Simulation summary

PBEsol gives the (10$\bar{1}$0) face of hexagonal cadmium(II) telluride (11.9 Å thick) a conduction band minimum below the vacuum level of 4.0 eV. When CdTe (F-43m) is measured, the electron affinity is 4.28 eV (p-type).

rev-vdW-DF2 predicts that a two-dimensional (2D) nanosheet of trigonal Ge2 S5 Sc2 [P$\bar{3}$m1, No. 164] (2 ML) has a conduction band minimum below the vacuum level of 5.2 eV.

r2SCAN predicts that the (010) face of orthorhombic P4 Sr3 [Fdd2, No. 43] (12.9 Å thick) has a conduction band minimum below the vacuum level of 2.2 eV.

LAK gives the (11$\bar{2}$0) face of wurtzite boron monophosphide (14.4 Å thick) a conduction band minimum below the vacuum level of 4.4 eV.

PBEsol predicts that the (100) face of orthorhombic Se3 Te2 Zn5 [Imm2, No. 44] (8.2 Å thick) has a conduction band minimum below the vacuum level of 3.6 eV.

PBEsol gives the (010) face of γ-aluminium hydride (3.7 Å thick) a conduction band minimum below the vacuum level of 3.0 eV.

LDA gives a two-dimensional (2D) nanosheet of tetragonal Cd1 Mo1 O6 Te1 [P$\bar{4}$2$_{1}$m, No. 113] (1L) a conduction band minimum below the vacuum level of 5.2 eV.

HSE06@PBE predicts that a Ge atom occupying a B lattice site (Ge$_{\mathrm{B}}$) in a sheet of boron nitride (substitution level 1/16) (remark: doubtful) has a conduction band minimum below the vacuum level of 3.8 eV.

WC gives the (11$\bar{2}$0) face of trigonal Mg3 S1 Te2 [P$\bar{3}$m1, No. 164] (8.0 Å thick) a conduction band minimum below the vacuum level of 3.9 eV.

PBEsol predicts that a two-dimensional (2D) nanosheet of tungsten disulphide has a conduction band minimum below the vacuum level of 3.8 eV.

PBEsol+D3(BJ) predicts that the (110) face of tetragonal germanium(IV) sulfide [I$\bar{4}$2d, No. 122] (11.8 Å thick) has a conduction band minimum below the vacuum level of 4.6 eV.

PBE0@PBE gives the (11-20) surface of MgCdZnTe3 [P3m1] (4.5 Å film) a conduction band minimum below the vacuum level of 2.7 eV.

SCAN gives the (001) face of rutile stannic oxide [P4$_{2}$/mnm, No. 136] (8.0 Å thick) a conduction band minimum below the vacuum level of 5.8 eV. When SnO2 (rutile, P42/mnm) is measured, the electron affinity is 4.5 eV (approximate, from conduction band minimum versus vacuum).

PBEsol+D3 gives the (11$\bar{2}$0) face of indium(III) nitride (9.0 Å thick) a conduction band minimum below the vacuum level of 4.9 eV. In experiments on InN (P63mc), the electron affinity is 5.8 eV (approximate).

r2SCAN predicts that a two-dimensional (2D) nanosheet of Janus PtSSe [P3m1, No. 156] (1L) (remark: doubtful) has a conduction band minimum below the vacuum level of 4.9 eV.

LDA predicts that a sheet of GeBiSbSe4 [R3m] (1 layer) (remark: doubtful) has a conduction band minimum below the vacuum level of 5.8 eV.

PBE gives the (110) surface of zinc-blende SiGe [F-43m] (9.9 Å film, hydrogen-capped) a conduction band minimum below the vacuum level of 3.4 eV.

PBEsol gives the (11$\bar{2}$0) face of rhombohedral Cd1 O2 Zn1 [R3m, No. 160] (8.4 Å thick) a conduction band minimum below the vacuum level of 5.0 eV.

HSE06@PBE gives the (111) face of antifluorite dipotassium sulfide (17.0 Å thick) a conduction band minimum below the vacuum level of 1.0 eV.

LAK gives a two-dimensional (2D) nanosheet of rhombohedral S1 Se1 W1 [R3m, No. 160] (2 ML) (remark: doubtful) a conduction band minimum below the vacuum level of 3.2 eV.

PBE+D3(BJ) gives the (110) surface of zinc-blende GaAs [F-43m] (14.2 Å film) a conduction band minimum below the vacuum level of 4.2 eV. In experiments on it, the electron affinity is 4.07 eV (single crystal, (110) face, photoelectric threshold minus gap).

LDA predicts that the (100) face of orthorhombic hafnium zirconate [Cmmm, No. 65] (10.3 Å thick) has a conduction band minimum below the vacuum level of 4.8 eV.

PBE gives a two-dimensional (2D) nanosheet of monoclinic arsenic(III) selenide [C2/m, No. 12] (2 ML) a conduction band minimum below the vacuum level of 4.4 eV.

r2SCAN gives the (10$\bar{1}$0) face of hexagonal Cd3 Se2 Te1 [P6$_{3}$mc, No. 186] (7.6 Å thick) a conduction band minimum below the vacuum level of 4.1 eV.